Simulation summary

When an O atom (neighbours In at 2.08 Å (which has 5 O), In at 2.12 Å (5 O), In at 2.12 Å (6 O); 2.32 Å from the defect) at an O vacancy (charge +2; the missing O was bonded to 3 In and 1 Ga; nearest metals In at 2.4 Å, In at 2.5 Å, In at 2.5 Å, Ga at 2.5 Å and Ga at 3.2 Å) in amorphous 1:4:1 indium-gallium-zinc oxide is calculated with DFT-r2SCAN (remark: such values missed their lab check; a learned potential made the glass; includes a lasting rearrangement of the glass), the ¹⁷O NMR quadrupolar coupling parameter C_Q is 4.84 MHz and the η (EFG) is 0.63.
We ran DFT-r2SCAN on an O atom (bonded to 2 Ga and 1 Zn; 2.82 Å from the defect) at an O vacancy holding two H (charge 0; as two H on metals; the missing O was bonded to 1 In, 1 Ga and 1 Zn; nearest metals Zn at 1.8 Å, Ga at 2.1 Å, In at 2.6 Å, Ga at 3.1 Å and Ga at 3.2 Å) in amorphous In-Ga-Zn oxide (In:Ga:Zn = 1:2:1) (remark: such values missed their lab check; a learned potential made the glass) and found that its ¹⁷O NMR quadrupolar coupling parameter C_Q is 5.14 MHz and its η (EFG) is 0.06.
We ran HSE06 on r²SCAN geometries on an O atom (bonded to 1 In and 2 Zn at 1.92 to 2.05 Å) in amorphous oxide of In and Zn in the atomic ratio 1:2 (pristine structure from quench run 4) (remark: such values missed their lab check; a learned potential made the glass) and found that its ¹⁷O NMR quadrupolar coupling parameter C_Q is 5.49 MHz.
We ran LAK on r²SCAN geometries on an O atom (bonded to 1 Ga and 3 Zn; 2.78 Å from the defect) at an O vacancy with one H 3.8 Å away (charge -1; as H on metal; the missing O was bonded to 2 Ga and 1 Zn; the metals nearest to the vacant site are Zn at 1.7 Å, Ga at 1.8 Å, Zn at 2.1 Å, Zn at 2.4 Å and Zn at 2.8 Å) in amorphous oxide of Ga and Zn in the atomic ratio 1:2 (remark: such values missed their lab check; a learned potential made the glass; metals trap two of the electrons, and in HSE06 such forms are almost never as stable as charge +1) and found that its ¹⁷O NMR quadrupolar coupling parameter C_Q is -1.63 MHz.
When an O atom (bonded to 4 Zn; 2.86 Å from the defect) at an O vacancy with one H 2.3 Å away (charge -1; as H on metal; the missing O was bonded to 2 Ga and 1 Zn; the metals nearest to the vacant site are Ga at 1.6 Å, Ga at 1.8 Å, Zn at 2.5 Å, Zn at 2.9 Å and Zn at 3.3 Å) in amorphous oxide of Ga and Zn in the atomic ratio 1:5 is calculated with LAK on r²SCAN geometries (remark: such values missed their lab check; a learned potential made the glass; metals trap two of the electrons, and in HSE06 such forms are almost never as stable as charge +1; the sign means little, as η is near 1), the ¹⁷O NMR quadrupolar coupling parameter C_Q is 1.24 MHz.
When an O atom (bonded to 3 In; 3.77 Å from the defect) at interstitial H (charge -1; as H on metal; nearest metals In at 1.8 Å, In at 1.8 Å, In at 3.2 Å, In at 3.5 Å and In at 3.6 Å) in amorphous In-Zn oxide (In:Zn = 2:1) is calculated with LAK on r²SCAN geometries (remark: such values missed their lab check; a learned potential made the glass; usually not the lowest form at this charge; includes a lasting rearrangement of the glass), the ¹⁷O NMR quadrupolar coupling parameter C_Q is 3.04 MHz.
When an O atom (bonded to 3 In and 1 Zn; 3.01 Å from the defect) at an O vacancy with one H 2.7 Å away (charge -1; as H on metal; the missing O was bonded to 4 In; the metals nearest to the vacant site are In at 1.9 Å, In at 2.3 Å, In at 2.6 Å, In at 2.7 Å and In at 2.8 Å) in amorphous 3:1:1 indium-gallium-zinc oxide is calculated with LAK on r²SCAN geometries (remark: such values missed their lab check; a learned potential made the glass; it may ionize in a larger cell; metals trap two of the electrons, and in HSE06 such forms are almost never as stable as charge +1; the sign means little, as η is near 1), the ¹⁷O NMR quadrupolar coupling parameter C_Q is 2.46 MHz.
When an O atom (bonded to 3 In at 2.07 to 2.19 Å) in amorphous oxide of In and Ga in the atomic ratio 1:1 (pristine structure from quench run 5) is calculated with DFT-r2SCAN (remark: such values missed their lab check; a learned potential made the glass), the ¹⁷O NMR quadrupolar coupling parameter C_Q is 5.71 MHz and the η (EFG) is 0.52.
We ran LAK on r²SCAN geometries on an O atom (bonded to 3 Ga; 2.73 Å from the defect) at an O vacancy with one H 2.0 Å away (charge -1; as H on metal; the missing O was bonded to 3 Ga; the metals nearest to the vacant site are Ga at 1.2 Å, Ga at 1.5 Å, Ga at 2.9 Å, Ga at 3.3 Å and Ga at 3.5 Å) in amorphous oxide of Ga and Zn in the atomic ratio 5:1 (remark: such values missed their lab check; a learned potential made the glass; metals trap two of the electrons; includes a lasting rearrangement of the glass) and found that its ¹⁷O NMR quadrupolar coupling parameter C_Q is 5.58 MHz.
We ran DFT-r2SCAN on an O atom (bonded to 1 In, 1 Ga and 1 Zn; 3.44 Å from the defect) at interstitial H (charge +1; as a hydroxyl; nearest metals Zn at 2.6 Å, In at 2.7 Å, In at 3.0 Å, In at 3.0 Å and In at 3.0 Å) in amorphous 2:1:1 indium-gallium-zinc oxide (remark: such values missed their lab check; a learned potential made the glass; includes a lasting rearrangement of the glass) and found that its ¹⁷O NMR quadrupolar coupling parameter C_Q is 5.61 MHz and its η (EFG) is 0.40.
We ran HSE06 on r²SCAN geometries on an O atom (bonded to 3 In and 1 Zn; to 2 In and 1 Zn without the defect; 2.77 Å from the defect) at an O vacancy holding one H (charge +1; as H on metal; the missing O was bonded to 2 In and 2 Zn; nearest metals In at 1.9 Å, Zn at 2.0 Å, Zn at 2.4 Å, In at 2.6 Å and Ga at 3.5 Å) in amorphous 5:1:3 indium-gallium-zinc oxide (remark: such values missed their lab check; a learned potential made the glass) and found that its ¹⁷O NMR quadrupolar coupling parameter C_Q is 2.15 MHz.
When an O atom (bonded to 1 In and 2 Ga; 2.64 Å from the defect) at an O vacancy holding one H (charge -1; as H on metal; the missing O was bonded to 1 In and 2 Ga; nearest metals Ga at 1.6 Å, In at 1.7 Å, Ga at 2.2 Å, Ga at 3.3 Å and In at 3.4 Å) in amorphous oxide of In and Ga in the atomic ratio 1:5 is calculated with HSE06 on r²SCAN geometries (remark: such values missed their lab check; a learned potential made the glass; metals trap two of the electrons, and in HSE06 such forms are almost never as stable as charge +1; includes a lasting rearrangement of the glass), the ¹⁷O NMR quadrupolar coupling parameter C_Q is 6.11 MHz.
We ran HSE06 on r²SCAN geometries on an O atom (bonded to 4 In; 3.28 Å from the defect) at interstitial H (charge -1; as H on metal; nearest metals In at 1.8 Å, Zn at 2.6 Å, In at 3.1 Å, Zn at 3.1 Å and Zn at 3.1 Å) in amorphous In-Zn oxide (In:Zn = 1:1) (remark: such values missed their lab check; a learned potential made the glass; usually not the lowest form at this charge) and found that its ¹⁷O NMR quadrupolar coupling parameter C_Q is 3.09 MHz.
We ran DFT-r2SCAN on an O atom (bonded to 1 In, 1 Ga and 1 Zn; 3.01 Å from the defect) at an O vacancy with one H 3.9 Å away (charge -1; as H on metal; the missing O was bonded to 1 In, 2 Ga and 1 Zn; the metals nearest to the vacant site are Zn at 1.5 Å, Ga at 1.8 Å, Ga at 2.1 Å, Zn at 2.6 Å and In at 3.6 Å) in amorphous 2:3:1 indium-gallium-zinc oxide (remark: such values missed their lab check; a learned potential made the glass; metals trap two of the electrons, and in HSE06 such forms are almost never as stable as charge +1; the sign means little, as η is near 1) and found that its ¹⁷O NMR quadrupolar coupling parameter C_Q is 4.43 MHz and its η (EFG) is 0.91.
We ran DFT-r2SCAN on an O atom (bonded to 3 In and 1 Zn; 3.37 Å from the defect) at an O vacancy holding one H (charge +1; as H on metal; the missing O was bonded to 1 In, 1 Ga and 2 Zn; nearest metals Ga at 1.9 Å, Zn at 2.3 Å, In at 2.5 Å, Zn at 2.6 Å and Ga at 3.2 Å) in amorphous 3:2:1 indium-gallium-zinc oxide (remark: such values missed their lab check; a learned potential made the glass; includes a lasting rearrangement of the glass) and found that its ¹⁷O NMR quadrupolar coupling parameter C_Q is -2.39 MHz and its η (EFG) is 0.87.
When an O atom (bonded to 3 In; to 3 In and 1 Ga without the defect; 2.39 Å from the defect) at interstitial H (charge +1; as a hydroxyl; nearest metals Ga at 2.5 Å, In at 2.5 Å, In at 2.6 Å, In at 2.6 Å and In at 3.1 Å) in amorphous In-Ga oxide (In:Ga = 3:1) is calculated with HSE06 on r²SCAN geometries (remark: such values missed their lab check; a learned potential made the glass), the ¹⁷O NMR quadrupolar coupling parameter C_Q is 4.04 MHz.
We ran HSE06 on r²SCAN geometries on an O atom (bonded to 2 In and 2 Ga; 3.16 Å from the defect) at an O vacancy with one H 4.0 Å away (charge -1; as H on metal; the missing O was bonded to 2 In and 1 Ga; the metals nearest to the vacant site are Zn at 1.7 Å, In at 2.0 Å, In at 2.5 Å, Zn at 3.0 Å and Ga at 3.5 Å) in InGaZnO4 (amorphous, quench rate = 270 K/ps) (remark: such values missed their lab check; a learned potential made the glass; it may ionize in a larger cell; metals trap two of the electrons, and in HSE06 such forms are almost never as stable as charge +1) and found that its ¹⁷O NMR quadrupolar coupling parameter C_Q is 3.64 MHz.
When an O atom (bonded to 2 In and 2 Zn; 3.10 Å from the defect) at an O vacancy holding one H (charge -1; as H on metal; the missing O was bonded to 2 In and 2 Zn; nearest metals Zn at 1.9 Å, In at 2.1 Å, Zn at 2.7 Å, In at 3.0 Å and Ga at 3.2 Å) in amorphous 1:1:2 indium-gallium-zinc oxide is calculated with LAK on r²SCAN geometries (remark: such values missed their lab check; a learned potential made the glass; metals trap two of the electrons, and in HSE06 such forms are almost never as stable as charge +1; the sign means little, as η is near 1), the ¹⁷O NMR quadrupolar coupling parameter C_Q is 1.72 MHz.
We ran HSE06 on r²SCAN geometries on an O atom (bonded to 1 In, 1 Ga and 2 Zn at 1.90 to 2.16 Å) in amorphous 4:1:1 indium-gallium-zinc oxide (pristine structure from quench run 6) (remark: such values missed their lab check; a learned potential made the glass) and found that its ¹⁷O NMR quadrupolar coupling parameter C_Q is -3.28 MHz.
When an O atom (bonded to 3 Ga; 2.20 Å from the defect) at an O vacancy holding two H (charge +2; as one H on metal and a hydroxyl; the missing O was bonded to 2 Ga and 1 Zn; nearest metals Zn at 1.7 Å, Ga at 1.8 Å, Ga at 3.1 Å, Ga at 3.3 Å and Ga at 3.3 Å) in amorphous Ga-Zn oxide (Ga:Zn = 2:1) is calculated with LAK on r²SCAN geometries (remark: such values missed their lab check; a learned potential made the glass; includes a lasting rearrangement of the glass), the ¹⁷O NMR quadrupolar coupling parameter C_Q is 4.94 MHz.
When an O atom (bonded to 2 In and 1 Ga; 3.19 Å from the defect) at an O vacancy (charge +2; the missing O was bonded to 1 In and 2 Ga; nearest metals Ga at 2.1 Å, Ga at 2.2 Å, In at 2.3 Å, Ga at 3.2 Å and In at 3.5 Å) in amorphous oxide of In and Ga in the atomic ratio 2:1 is calculated with HSE06 on r²SCAN geometries (remark: such values missed their lab check; a learned potential made the glass), the ¹⁷O NMR quadrupolar coupling parameter C_Q is 4.69 MHz.
When an O atom (bonded to 2 In and 1 Zn; 3.64 Å from the defect) at an O vacancy holding one H (charge +1; as H on metal; the missing O was bonded to 2 In and 1 Ga; nearest metals In at 2.0 Å, Ga at 2.0 Å, In at 2.1 Å, Ga at 3.2 Å and Zn at 3.6 Å) in amorphous 2:1:2 indium-gallium-zinc oxide is calculated with LAK on r²SCAN geometries (remark: such values missed their lab check; a learned potential made the glass; includes a lasting rearrangement of the glass), the ¹⁷O NMR quadrupolar coupling parameter C_Q is 2.20 MHz.
We ran HSE06 on r²SCAN geometries on an O atom (neighbours Zn at 1.96 Å (which has 4 O), Zn at 2.02 Å (4 O), Zn at 2.08 Å (3 O), In at 2.26 Å (6 O); 2.35 Å from the defect) at an O vacancy (charge 0; the missing O was bonded to 4 Zn; nearest metals Zn at 1.6 Å, Zn at 1.6 Å, Zn at 1.7 Å, Zn at 2.1 Å and Ga at 3.5 Å) in amorphous 5:1:6 indium-gallium-zinc oxide (remark: such values missed their lab check; a learned potential made the glass) and found that its ¹⁷O NMR quadrupolar coupling parameter C_Q is -1.53 MHz and its η (EFG) is 0.60.
We ran LAK on r²SCAN geometries on an O atom (bonded to 3 In and 1 Ga; 3.98 Å from the defect) at interstitial H (charge -1; as H on metal; nearest metals Ga at 1.8 Å, In at 2.0 Å, In at 2.7 Å, Ga at 3.2 Å and In at 3.4 Å) in amorphous oxide of In and Ga in the atomic ratio 1:2 (remark: such values missed their lab check; a learned potential made the glass; usually not the lowest form at this charge) and found that its ¹⁷O NMR quadrupolar coupling parameter C_Q is 2.84 MHz.
We ran HSE06 on r²SCAN geometries on an O atom (bonded to 3 In and 1 Ga; 3.20 Å from the defect) at an O vacancy holding one H (charge +1; as H on metal; the missing O was bonded to 2 In and 1 Ga; nearest metals In at 1.8 Å, In at 2.2 Å, Ga at 2.8 Å, In at 3.2 Å and In at 3.6 Å) in amorphous 10:1:1 indium-gallium-zinc oxide (remark: such values missed their lab check; a learned potential made the glass; the sign means little, as η is near 1) and found that its ¹⁷O NMR quadrupolar coupling parameter C_Q is 4.43 MHz.
We ran LAK on r²SCAN geometries on an O atom (bonded to 2 Ga and 1 Zn; 2.85 Å from the defect) at an O vacancy (charge 0; the missing O was bonded to 1 Ga and 2 Zn; nearest metals Ga at 1.4 Å, Zn at 1.5 Å, Zn at 1.8 Å, Ga at 3.3 Å and Ga at 3.4 Å) in amorphous oxide of Ga and Zn in the atomic ratio 1:1 (remark: such values missed their lab check; a learned potential made the glass; the sign means little, as η is near 1) and found that its ¹⁷O NMR quadrupolar coupling parameter C_Q is 4.00 MHz.
We ran HSE06 on r²SCAN geometries on an O atom (bonded to 3 In; 3.33 Å from the defect) at interstitial H (charge -1; as H on metal; nearest metals In at 1.9 Å, In at 2.8 Å, In at 2.8 Å, In at 3.1 Å and In at 3.5 Å) in amorphous In2O3 (remark: such values missed their lab check; a learned potential made the glass; usually not the lowest form at this charge) and found that its ¹⁷O NMR quadrupolar coupling parameter C_Q is 4.49 MHz.
We ran HSE06 on r²SCAN geometries on an O atom (bonded to 3 Ga at 1.86 to 1.92 Å) (the higher in coupling of 2 such) in Ga2O3 (amorphous) (pristine structure from quench run 6) (remark: such values missed their lab check; a learned potential made the glass) and found that its ¹⁷O NMR quadrupolar coupling parameter C_Q is 6.15 MHz.
When an O atom (bonded to 1 In and 3 Zn; to 1 In and 2 Zn without the defect; 3.05 Å from the defect) at interstitial H (charge -1; as H on metal; nearest metals Zn at 1.5 Å, Zn at 1.8 Å, Zn at 1.9 Å, Zn at 2.9 Å and Zn at 3.4 Å) in amorphous In-Ga-Zn oxide (In:Ga:Zn = 2:1:3) is calculated with DFT-r2SCAN (remark: such values missed their lab check; a learned potential made the glass; usually not the lowest form at this charge; includes a lasting rearrangement of the glass), the ¹⁷O NMR quadrupolar coupling parameter C_Q is 3.21 MHz and the η (EFG) is 0.66.
We ran DFT-r2SCAN on an O atom (bonded to 3 In and 1 Zn; to 2 In and 1 Zn without the defect; 2.93 Å from the defect) at interstitial H (charge -1; as a hydroxyl; nearest metals Zn at 2.4 Å, In at 2.6 Å, In at 2.9 Å, In at 3.0 Å and In at 3.0 Å) in amorphous oxide of In and Zn in the atomic ratio 5:1 (remark: such values missed their lab check; a learned potential made the glass; the structure isn't a minimum in HSE06; it may ionize in a larger cell; metals trap two of the electrons, and in HSE06 such forms are almost never as stable as charge +1; includes a lasting rearrangement of the glass) and found that its ¹⁷O NMR quadrupolar coupling parameter C_Q is 1.91 MHz and its η (EFG) is 0.39.